Computed values

[HISS] zinc blende Si0.5Ge0.5, B atom occupying a Si lattice site adjacent to a Ge monovacancy, ordered compound, not a random alloy, M_tot(q = 0) = 1 μB, M_tot(q = -1) = 0 μB (remark: the same atoms are lower as another defect; the spin is unsure; such barriers missed their lab check, and real ones can be far lower): classical activation energy for electron capture at charge 0, from the CC diagram = 1.35 eV, Marcus electron-capture barrier, q = 0 = 0.03 eV
[transition-state theory on rev-vdW-DF2//r2SCAN+rVV10] wurtzite-type CoO(0001) surface with a bridging OH coverage of 5.7 nm⁻² (model of the native oxide of Co), MoOF4 adsorbed, A = 1.40 nm² per cell (remark: not checked against measurements; includes a rearrangement of the surface; this method nearly closes the oxide's gap): Arrhenius E_a for molecular desorption at 250 °C = 2.45 eV, log10(k_des/s⁻¹) for molecular desorption at 150 °C = -11.6, log10(k_des/s⁻¹) for molecular desorption at 250 °C = -6.0, log10(k_des/s⁻¹) for molecular desorption at 350 °C = -2.2, log10(k_des/s⁻¹) for molecular desorption at 450 °C = 0.5
[DFT-r2SCAN] NbAl3 (I4/mmm), neutral Nb vacancy, removed Nb referred to the pure element (remark: not checked against measurements): formation enthalpy = 2.80 eV
[DD-PBE0 on HSE06 geometries] Si2N2O (Cmc21), P on Si's site, charge -2, spin 1/2, about C1 symmetry, nucleus: Si with 1 O at 1.62 Å and 3 N at 1.72 to 1.74 Å, 2.74 Å from the atom with the most spin (remark: this charge is never the stable one; the isotropic part lacks core polarization): ²⁹Si a_iso = -9.85 MHz, ²⁹Si anisotropic hyperfine parameter b (with A∥ = a + 2b) = -0.82 MHz
[transition-state theory on optB88-vdW//r2SCAN+rVV10] amorphous WO3 with an OH density of 4.1 nm⁻², as a model of native W oxide, reaction O-[C3H9Si]* + MoO2Cl2 → O-MoOCl2(O[C3H9Si])* at a full inhibitor layer of (dimethylamino)trimethylsilane (bound by SiMe3(NMe2) + H* → SiC3H9* + C2H7N; 2.7 per nm²), less one molecule per cell,, surface cell area 1.46 nm², p = 10 Pa (remark: not checked against measurements; one patch of a glass that a learned potential made; with estimated vibrations): log10(k/s⁻¹) from the adsorbed state at 400 °C = 0.5
[detailed balance with unit sticking on optB88-vdW//rev-vdW-DF2] CH4 on the Al/Co-terminated (110) surface of CoAl (remark: the same calculation in rev-vdW-DF2 missed its lab check on binding energies): log₁₀ of the desorption rate coefficient in s⁻¹ at 200 °C = 11.2, log₁₀ of the desorption rate coefficient in s⁻¹ at 300 °C = 11.3, log₁₀ of the desorption rate coefficient in s⁻¹ at 400 °C = 11.3
[binary-encounter-Bethe (BEB) theory on Hartree-Fock orbitals with an ωB97M-V threshold] gaseous Pb(OH), name: hydroxolead (remark: not checked against measurements; too low, as an outer core shell is left out): maximum total ionisation cross section by electron impact = 6.13 Å², electron energy at which the ionization cross section peaks = 61 eV
[DFT-PBEsol] single Cu adatom on clean InP(110), unreacted with the surface (remark: the same calculation in r2SCAN+rVV10 missed its lab check; an atom lies within the surface): energy released on adsorbing a free atom from vacuum (positive if exothermic) = 2.81 eV